Computed values

compound, symmetry, method, remark, orientationally averaged effective hole mass (harmonic average) [m0]
Li₂YBiTe₄, P2/m, rMS-RPBEl, -, 0.285
RbSnSb, R3m, r²SCAN, -, 0.281
K₂Ca₂SbBi, P4mm, HISS+SOC, doubtful, 0.624
ScAgSe2, P-421m, MS0, -, 0.455